GeBiSbTe4, 2D sheet, uniaxially strained by +0.75% along a shortest lattice vector by r2SCAN (remark: doubtful) -> ionization potential 5.3 eV
SbNbC2, 2D sheet, uniaxial strain of +2.4% in the sheet plane, transverse to the shortest primitive vector, no Poisson relaxation by HSE06@PBE (remark: doubtful) -> ionization potential 6.0 eV
MoSSe, 2D sheet, biaxial strain ε∥ = +0.5% by r2SCAN (remark: doubtful) -> ionization potential 6.1 eV
Cr4S3OBr4, 2D sheet, biaxial strain ε∥ = +0.5% by LDA (remark: doubtful) -> ionization potential 5.7 eV